Calculated properties

Q: What does SOGGA give for Ta on the Zr site (site 3 of 3) in rhombohedral ordered Hf<sub>0.375</sub>Zr<sub>0.625</sub>N (R-3m) (on 1 of 10 sublattice sites) (remark: doubtful: it includes the strain energy of another functional's geometry)?
A: The energy of substitution is 1.75 eV.

Q: What does PET-OMAD-S+D3(BJ) (machine-learned potential) give for a two-dimensional (2D) nanosheet of monoclinic Sb<sub>2</sub>SeTe<sub>2</sub> (P2/m) (1-layer slab)?
A: The enthalpy of formation is -0.01 eV/atom.

Task: estimate the rev-vdW-DF2 result for In on the Y site in rhombohedral Y<sub>3</sub>ScO<sub>6</sub> (R-3) (on 1 of 12 sublattice sites).
Answer: computed largest spacing between adjacent energy levels near the Fermi level 3.889 eV and computed E<sub>gap</sub> (HOMO-LUMO) 3.889 eV

Q: What does DFT (r2SCAN) give for tetragonal TiSiC<sub>2</sub> (P-4m2)?
A: The lattice parameter along the a axis is 3.189 Å and the c is 4.617 Å.

Task: estimate the DFT (LDA) result for tetragonal LaYBC<sub>2</sub> (I4mm).
Answer: mean density of states in a window of roughly ±0.2 eV centred on E<sub>F</sub> 0.310 states/eV per atom

Q: What does DFT-PBEsol give for Ag4Sn (I4/m)?
A: The volume per atom is 17.8 Å3/atom.

Task: estimate the DFT-PBEsol result for tetragonal Li<sub>2</sub>SeO<sub>4</sub> (P4<sub>1</sub>22).
Answer: elastic stiffness coefficient c<sub>44</sub> 66.16 GPa, frequency of the highest optical mode at Γ in the computed cell 789.4 cm^-1, Poisson's ratio (Hill) 0.263, polycrystalline P-wave velocity 6.118 km/s, v<sub>t</sub> (polycrystal) 3.468 km/s and Debye temperature (elastic) 537.3 K

Task: estimate the hybrid DFT (HSE06) result for Hf on the Co site in B20 CoSi (on 1 of 16 sublattice sites).
Answer: energy of substitution 3.17 eV

Q: What does DFT-PBEsol give for a neutral Sr vacancy defect (3-fold site) in tetragonal Sr<sub>8</sub>PtBi<sub>5</sub> (I-4) (supercell of 28 atoms)?
A: The mean density of states in a window of roughly ±0.4 eV centred on E<sub>F</sub> is 0.358 states/eV per atom.

Task: estimate the r2SCAN+D3(BJ) result for B substituting for As in Sb2AsS2 (C2/m) (1 in 6).
Answer: energy of substitution 2.14 eV

Task: estimate the PBEsol+D3(BJ) result for monoclinic AgPb<sub>2</sub>ClBr<sub>4</sub> (C2/m) (remark: doubtful).
Answer: average high-frequency dielectric constant 6.593 and zero-frequency electronic refractive index (directional average) 2.568

Task: estimate the HLE17 result for a film with its surfaces parallel to the (100) planes of Pt<sub>2</sub>Al (slab thickness of about 11 Å).
Answer: mean density of states in a window of roughly ±0.2 eV centred on E<sub>F</sub> 0.353 states/eV per atom

Task: estimate the r2SCAN+SOC result for Pt on the Pd site in tetragonal PdTl<sub>2</sub> (I4/mcm) (on 1 of 8 sublattice sites).
Answer: mean density of states in a window of roughly ±0.4 eV centred on E<sub>F</sub> 0.411 states/eV per atom

Task: estimate the rVV10 result for HfTiS4 (C2/m) (remark: doubtful: the gap is so narrow that the bands may be inverted).
Answer: CBM effective mass 0.54 m₀

Q: What does DFT-PBEsol give for the neutral Mn self-interstitial in monoclinic Ca<sub>5</sub>MnSe<sub>6</sub> (C2/m) (36-atom supercell, referenced to the pure elements)?
A: The ΔE<sub>f</sub> is 2.37 eV.

Task: estimate the DFT (r2SCAN) result for tetragonal IrRh<sub>2</sub>Ni<sub>5</sub> (I4/mmm).
Answer: lattice parameter along the a axis 5.171 Å and c 7.224 Å

Task: estimate the HSE06@PBE result for the (001) surface of Pb4SSe2Te (C2/m) (21.3 Å film).
Answer: ionisation energy 5.34 eV

Q: What does SevenNet-l3i5 (machine-learned potential) give for the (001) surface of MoCoGe (Pnma) (13.9 Å film)?
A: The surface energy is 1.98 J/m2.

Q: What does DFT (r2SCAN) give for a film with its surfaces parallel to the (10-11) planes of Fe<sub>4</sub>Ni (roughly 8 Å in thickness, a {733} face of the cubic parent, outermost iron substituted with ruthenium)?
A: The net magnetic moment μ is 2.21 μ_B/atom.

Q: What does DFT-PBEsol give for monoclinic Pd<sub>2</sub>Au (C2/c)?
A: The volume per atom is 15.4 Å3/atom.

Q: What does HISS give for rhombohedral Sr<sub>3</sub>MgAl<sub>8</sub> (R3m)?
A: The mean density of states in a window of roughly ±0.4 eV centred on E<sub>F</sub> is 0.450 states/eV per atom.

Task: estimate the HSE12 result for Ba2Au4In3Sb (P-4m2).
Answer: mean density of states in a window of roughly ±0.4 eV centred on E<sub>F</sub> 0.425 states/eV per atom

Task: estimate the DFT (r2SCAN) result for a neutral Ta antisite on the Ga site (site 1 of 2) in tetragonal TaRh<sub>5</sub>Ga<sub>4</sub> (P4/mmm) (supercell of 40 atoms).
Answer: mean outward relaxation of the nearest neighbours around the defect 0.035 Å and maximum host-atom displacement Δr<sub>max</sub> 0.096 Å

Q: What does hybrid DFT (HSE06) give for orthorhombic Pb<sub>4</sub>SnSe<sub>2</sub>Te<sub>3</sub> (Imm2)?
A: The volume per atom is 32.1 Å3/atom.

Q: What does PET-MAD-S 1.6 (machine-learned potential) give for monoclinic K<sub>2</sub>PbSeTe (P2<sub>1</sub>/m)?
A: The volume per atom is 41.3 Å3/atom.

Q: What does DFT (r2SCAN) give for Li on the Cu site (site 1 of 3) in γ-CuMoO<sub>4</sub> (on 1 of 6 sublattice sites)?
A: The computed largest spacing between adjacent energy levels near the Fermi level is 0.603 eV and the computed E<sub>gap</sub> (HOMO-LUMO) is 0.294 eV.

Q: What does BLYP give for Y on the Ca site in rhombohedral Ca<sub>2</sub>Pd<sub>3</sub>Zn (R-3m) (on 1 of 8 sublattice sites) (remark: doubtful: it includes the strain energy of another functional's geometry)?
A: The energy of substitution is 0.04 eV.

Q: What does hybrid DFT (HSE06) give for a neutral W antisite on the S site in orthorhombic TaW<sub>3</sub>S<sub>2</sub>Se<sub>6</sub> (Pmm2) (24-atom supercell, referenced to the pure elements) (remark: doubtful: it includes the strain energy of another functional's geometry)?
A: The ΔE<sub>f</sub> is 4.80 eV.

Q: What does PET-MAD-S 1.6 (machine-learned potential) give for a neutral Pt vacancy defect in rhombohedral Ru<sub>3</sub>PtGa<sub>4</sub> (R-3m) (32-atom supercell, referenced to the pure elements)?
A: The ΔE<sub>f</sub> is 2.04 eV.

Task: estimate the PBEsol+DMFT result for orthorhombic Ti<sub>6</sub>CrGa<sub>5</sub> (Immm).
Answer: largest screened d-shell local moment in the paramagnetic phase 0.316 Bohr magnetons, largest instantaneous d-electron local moment 1.970 Bohr magnetons and quasiparticle mass enhancement 1.241

Q: What does hybrid DFT (HSE06) give for a (11-20)-oriented rhombohedral Hf<sub>2</sub>ZrN<sub>2</sub> surface (R3m) (d<sub>slab</sub> = 8.0 Å)?
A: The computed bandgap energy is 0.00 eV.

Q: What does DFT (LDA) give for orthorhombic HgP<sub>2</sub> (Pna2<sub>1</sub>) (remark: doubtful: it includes the strain energy of another functional's geometry)?
A: The enthalpy of formation is 0.00 eV/atom.